DFT results

Calculations on CuTiTaO₅ [P2₁] with DFT (r2SCAN) yield a bulk modulus K of 76 GPa.
With r2SCAN+U, we obtain for Ca₂V₃O₈ [C2/m] a bulk modulus K of 132 GPa.
Calculations on BiAuO2 [C2/m] with DFT (r2SCAN) yield a bulk modulus K of 39 GPa.
With DFT (r2SCAN), we obtain for LiCo₂Al [I4/mmm] a bulk modulus K of 120 GPa.
With DFT (r2SCAN), we obtain for Zn4O2NF [P21/m] a bulk modulus K of 110 GPa.
With DFT (r2SCAN), we obtain for Sr₃Si₂O₇ [I4/mmm] a bulk modulus K of 167 GPa.
Calculations on Mn₃Fe₄Pd [Fmmm] with DFT (r2SCAN) yield a bulk modulus K of 135 GPa.
Calculations on TeSe₂ [P-3m1] with r2SCAN+rVV10 yield a bulk modulus K of 31 GPa.
With r2SCAN+rVV10, we obtain for BiHg₃Se₃SBr [P6₃mc] a bulk modulus K of 32 GPa.
With DFT (r2SCAN), we obtain for V₅Fe₂Si [Pn-3m] a bulk modulus K of 131 GPa.
With r2SCAN+rVV10, we obtain for Sr2MgP2 [Cmc21] a bulk modulus K of 49 GPa.
Calculations on Cr₃Co₂₇Pt₁₀ [P-6m2] with DFT (r2SCAN) yield a bulk modulus K of 207 GPa.
With DFT (r2SCAN), we obtain for SrBeO2 [P3121] a bulk modulus K of 129 GPa.
With DFT (r2SCAN), we obtain for Tl₃PbNi₄O₁₄ [R-3m] a bulk modulus K of 186 GPa.
With r2SCAN+U, we obtain for CdMn₃Ti₂O₈ [C222₁] a bulk modulus K of 154 GPa.
Calculations on MnHfN₂ [I4₁/amd] with r2SCAN+U yield a bulk modulus K of 198 GPa.
Calculations on Co2AlSi2 [P3m1] with DFT (r2SCAN) yield a bulk modulus K of 199 GPa.
With DFT (r2SCAN), we obtain for Al₄Nb₃O₁₃F [P3] a bulk modulus K of 210 GPa.
Calculations on Zn3Be2SiP2Se4 [Cm] with DFT (r2SCAN) yield a bulk modulus K of 74 GPa.
Calculations on HfAlB4 [Pbam] with DFT (r2SCAN) yield a bulk modulus K of 219 GPa.
With DFT-PBEsol, we obtain for Fe₃BeSi₂ [P-3m1] a bulk modulus K of 252 GPa.
With DFT (r2SCAN), we obtain for fergusonite LaNbO4 [C2/c] a bulk modulus K of 102 GPa. In the lab, LaNbO4 (C2/c) shows a bulk modulus of 111 GPa.
With DFT (r2SCAN), we obtain for KLi4Ba3H11 [P212121] a bulk modulus K of 32 GPa.
With r2SCAN+U, we obtain for FeIn2Ga2O6N [P63mc] a bulk modulus K of 192 GPa.
Calculations on L12 CoPt₃ with DFT (r2SCAN) yield a bulk modulus K of 243 GPa.
With DFT (r2SCAN), we obtain for Hf₃O₄H₄ [P2/c] a bulk modulus K of 208 GPa.
Calculations on Sc₄TiMn₂Ni [R-3m] with DFT (r2SCAN) yield a bulk modulus K of 74 GPa.
Calculations on CoMo₄S₈ [P3m1] with DFT-PBEsol yield a bulk modulus K of 48 GPa.
With DFT (r2SCAN), we obtain for τ-boride Ti₃Co₂₀B₆ a bulk modulus K of 239 GPa.
With DFT (r2SCAN), we obtain for Rh2PtSn [Pmmn] a bulk modulus K of 219 GPa.
With DFT (r2SCAN), we obtain for K3(TeO3)I [P3] a bulk modulus K of 9 GPa.
Calculations on ordered Mg₀.₅Hg₀.₅Te [I-42d] with r2SCAN+rVV10 yield a bulk modulus K of 41 GPa.